Calculated properties

At the DFT (r2SCAN) level, TaNbMo6 (space group Amm2) shows a tantalum electric field gradient (Vzz) of -4.11 ×10²¹ V/m², an asymmetry parameter η of the Ta EFG tensor of 0.62, an abs(CQ) for Ta of 315 MHz, a frequency of the uppermost Ta NQR line of 64.7 MHz, a niobium electric field gradient (Vzz) of -1.23 ×10²¹ V/m² and an asymmetry parameter η of the Nb EFG tensor of 0.42.
According to DFT (r2SCAN), hexagonal Ca3Rh4Al12 (space group P63/mmc, No. 194) has a calcium electric field gradient (Vzz) of 3.08 ×10²¹ V/m², an asymmetry parameter η of the Ca EFG tensor of 0.32, an abs(CQ) for Ca of 3.04 MHz and a frequency of the uppermost Ca NQR line of 0.645 MHz.
According to r²SCAN+rVV10, monoclinic Sr2PbI6 (space group C2/m, No. 12) has a strontium electric field gradient (Vzz) of 1.01 ×10²¹ V/m², an asymmetry parameter η of the Sr EFG tensor of 0.12, an abs(CQ) for Sr of 7.45 MHz, a frequency of the uppermost Sr NQR line of 1.24 MHz, a lead electric field gradient (Vzz) of 2.45 ×10²¹ V/m² and an asymmetry parameter η of the Pb EFG tensor of 0.01.
According to r²SCAN+U, monoclinic CaCuO2 (space group P21/m, No. 11) has a calcium electric field gradient (Vzz) of -3.07 ×10²¹ V/m², an asymmetry parameter η of the Ca EFG tensor of 0.28, an abs(CQ) for Ca of 3.03 MHz, a frequency of the uppermost Ca NQR line of 0.644 MHz, a copper electric field gradient (Vzz) of -10.1 ×10²¹ V/m² and an asymmetry parameter η of the Cu EFG tensor of 0.36.